Simulation summary

formula	case	functional	result
otherwise uncovered (110) surface of GaP	reaction AsHC(CH3)3* → AsH* + H* + CH2C(CH3)2(g) (β-hydride elimination; the group's β H atom goes to a surface P atom that is bonded to its site) at two bonded surface atoms (Ga-AsHC(CH3)3 and P-H), surface supercell of 1.25 nm²	r2SCAN+rVV10	d(H–P) at the TS (bond formed) 1.75 Å; d(C–H) at the TS (bond cleaved) 1.33 Å; transition-state interatomic distance of the As–C bond broken in the reaction, smaller of two values 3.49 Å; TS bond length of the longer of the two As–C bonds that are cleaved 4.17 Å; lower bound on the TS imaginary frequency 813 cm^-1
otherwise clean InP(111)A-2×2	reaction C2H5* → H* + C2H4(g) (β-hydride elimination; the group's β H atom goes to a surface P atom that is bonded to its site) at two bonded surface atoms (In-C2H5 and bare P), surface supercell of 1.80 nm²	r2SCAN+rVV10	d(H–P) at the TS (bond formed) 1.53 Å; d(C–H) at the TS (bond cleaved) 1.69 Å; transition-state interatomic distance of the In–C bond broken in the reaction, smaller of two values 2.33 Å; TS bond length of the longer of the two In–C bonds that are cleaved 3.10 Å; lower bound on the TS imaginary frequency 677 cm^-1